formula	symmetry	system	functional	remark	ΔE$_{f}$ [eV]
NbMo$_{3}$S$_{4}$Se$_{4}$	P-6m2	neutral Se monovacancy (next to 3 Mo), 36 atoms per supercell, pure elements as reference	MS-PBEl	doubtful: it includes the strain energy of another functional's geometry	2.70
Cd$_{7}$S$_{2}$Te$_{5}$	R3m	neutral Te monovacancy (site 4 of 5), 42 atoms per supercell, pure elements as reference	HSE06 hybrid DFT	doubtful: it includes the strain energy of another functional's geometry	2.82